{"formula": "cubic Mn(NO3)2 (manganese nitrate)", "sg": "Pa-3", "xc": "r2SCAN+U", "F_vib including zero-point energy at 50 K [meV per atom]": 102, "F_vib including zero-point energy at 100 K [meV per atom]": 100, "F_vib including zero-point energy at 200 K [meV per atom]": 88, "F_vib including zero-point energy at 298 K [meV per atom]": 70, "F_vib including zero-point energy at 600 K [meV per atom]": -15, "F_vib including zero-point energy at 1000 K [meV per atom]": -176}
{"formula": "tetragonal Th2N2Te", "sg": "I4/mmm", "xc": "r²SCAN", "F_vib including zero-point energy at 50 K [meV per atom]": 46, "F_vib including zero-point energy at 100 K [meV per atom]": 42, "F_vib including zero-point energy at 200 K [meV per atom]": 23, "F_vib including zero-point energy at 298 K [meV per atom]": -4, "F_vib including zero-point energy at 600 K [meV per atom]": -127, "F_vib including zero-point energy at 1000 K [meV per atom]": -348}